Calculated properties

film of CdZnTe₂ (100) [zincblende (110)] on CaPtF₆ (011̄2) by r2SCAN+rVV10 → interface separation energy 0.191 J/m², shortest film–substrate distance 2.09 angstrom, interfacial dipole -0.0850 eV
amorphous SiO2/HfO2 with an oxide layer of 50% Pb and 50% Zr by r2SCAN (remark: a learned potential made the glass) → change in threshold voltage -0.536 V, thickness increment Δt 2.88 angstrom, ΔE per cation vs. crystalline oxide -0.099 eV
film of Au (100) on AgGaS₂ (101) by r2SCAN+rVV10 (remark: this method failed a lab check: work of separation) → interface separation energy 1.26 J/m²
film of ZnPtF₆ (011̄2) on MgTa₂O₆ (101) by r2SCAN+rVV10 → interface separation energy 0.975 J/m², shortest film–substrate distance 1.90 angstrom, interfacial dipole 1.44 eV
rhombohedral MoS₂ (0001) with a V₂O₅ (001) overlayer by r2SCAN+rVV10 with HSE06 band edges → valence band discontinuity ΔEv (positive if higher in V₂O₅) -2.32 eV, conduction band discontinuity ΔEc (positive if higher in V₂O₅) -0.899 eV
I4/mcm Zr2Ni(110) on Fm-3m Pt(111) by r2SCAN+rVV10 → interface separation energy 5.50 J/m², shortest film–substrate distance 2.58 angstrom, work function difference (Zr₂Ni minus Pt) -2.39 eV
film of Si (100) on Sb₂S₃ (100) by r2SCAN+rVV10 → interface separation energy 1.82 J/m², shortest film–substrate distance 2.23 angstrom, interfacial dipole 0.535 eV
Zr₂GeTe [R3m] by r2SCAN → formation energy -0.97 eV/atom
Cu3GeTe4 [I-42m] by r2SCAN+rVV10 → G 22 GPa, elastic modulus 58 GPa
film of NbGa₃ (101) on PdTe (0001) by r2SCAN+rVV10 → interface separation energy 2.20 J/m², shortest film–substrate distance 2.43 angstrom, work function difference (NbGa₃ minus PdTe) -0.566 eV
Pt (100) on a hexagonal Si₃N₄ (101̄0) substrate, fit 3 by r2SCAN+rVV10 with HSE06 band edges (remark: this method failed a lab check: a barrier's change between two metals on one substrate) → n-type barrier height 3.93 eV, p-type barrier height 1.86 eV
beta-Sr2SiO4 [P21/c] by r2SCAN → formation energy -3.30 eV/atom; vs lab value: formation enthalpy -2329 kJ/mol (monoclinic)
film of Au (111) on ZnAl₂Se₄ (001) by r2SCAN+rVV10 → shortest film–substrate distance 2.44 angstrom, interfacial dipole -0.732 eV
film of tetragonal MoO₂ (100) on monoclinic Ga₂O₃ (100) by r2SCAN+rVV10 (remark: this method failed a lab check: work of separation) → interface separation energy 0.314 J/m²
film of hexagonal La (0001) on Ru (101̄0), fit 4 by r2SCAN+rVV10 → interface separation energy 4.05 J/m², shortest film–substrate distance 2.45 angstrom, work function difference (La minus Ru) -1.53 eV
Ge/Hg0.125Mg0.875S0.75Se0.125Te0.125 on In0.3125Ga0.6875As(110) by HSE06 with spin–orbit coupling (remark: this method failed a lab check: barrier for electrons) → conduction band discontinuity ΔEc (positive if higher in Hg₀.₁₂₅Mg₀.₈₇₅S₀.₇₅Se₀.₁₂₅Te₀.₁₂₅) 0.292 eV
film of hexagonal La (0001) on HfRu (110) by r2SCAN+rVV10 → interface separation energy 2.88 J/m², shortest film–substrate distance 2.64 angstrom, work function difference (La minus HfRu) -1.04 eV
PbZr₀.₂₅Ti₀.₇₅O₃/SrHf₀.₇₅Sn₀.₂₅O₃ heterojunction, coherently strained to (001)-oriented PbZr₀.₂₅Ti₀.₇₅O₃ by a dielectric-dependent hybrid with spin–orbit coupling (remark: this method failed a lab check: barrier for electrons) → conduction band discontinuity ΔEc (positive if higher in SrHf₀.₇₅Sn₀.₂₅O₃) 2.88 eV
film of Au (111) on NaO (101̄0) by r2SCAN+rVV10 (remark: this method failed a lab check: work of separation) → interface separation energy 0.902 J/m²
TaPd [P4/nmm] by r2SCAN → net magnetization 0.00 μ_B/atom
ErSi on Si(111) by r2SCAN with HSE06 band edges (remark: 4f levels left out) → n-type barrier height 0.434 eV, p-type barrier height 0.685 eV; vs lab value: ErSi on Si: Schottky barrier for electrons 0.28 eV (film, to inversion layer on p-type Si), Schottky barrier for holes 0.84 eV (p-type substrate)
film of cubic GaN (110) on BaF₂ (110) by r2SCAN+rVV10 → interface separation energy 1.11 J/m², shortest film–substrate distance 2.13 angstrom, interfacial dipole 3.42 eV
film of Cu (111) on BaAgSb (0001) by r2SCAN+rVV10 → shortest film–substrate distance 3.17 angstrom, interfacial dipole 3.57 eV
film of Ba₃MgNb₂O₉ (112̄0) on InP (110) by r2SCAN+rVV10 → interface separation energy 0.971 J/m², shortest film–substrate distance 2.18 angstrom, interfacial dipole -1.31 eV
VAs2 [C2/m] by r2SCAN → mean atomic volume 16.0 Å³/atom
film of Pt (111) on VNi₃ (112) by r2SCAN+rVV10 → interface separation energy 5.05 J/m², shortest film–substrate distance 2.40 angstrom, work function difference (Pt minus VNi₃) 0.594 eV
Fm-3m Au(111) on Immm Na2PtO2(001) by r2SCAN+rVV10 → shortest film–substrate distance 2.86 angstrom, interfacial dipole 2.48 eV
OsSn on amorphous ZrO2 by r2SCAN with HSE06 band edges (remark: a learned potential made the glass; doubtful) → p-type barrier height 3.49 eV
film of Pb (110) on KYS₂ (101̄4) by r2SCAN+rVV10 (remark: this method failed a lab check: work of separation) → interface separation energy 0.391 J/m²
film of MoP (101̄0) on RuO₂ (110) by r2SCAN+rVV10 → interface separation energy 2.76 J/m², shortest film–substrate distance 1.60 angstrom, work function difference (MoP minus RuO₂) -0.0528 eV
Pnnm PtGe2(010) on P-3m1 La2O2Se(0001) by r2SCAN+rVV10 with HSE06 band edges (remark: this method failed a lab check: a barrier's change between two metals on one substrate) → n-type barrier height 1.31 eV, p-type barrier height 1.96 eV
film of ScB₁₂ (100) on NiSi (001) by r2SCAN+rVV10 → interface separation energy 3.27 J/m², shortest film–substrate distance 1.95 angstrom, work function difference (ScB₁₂ minus NiSi) 0.259 eV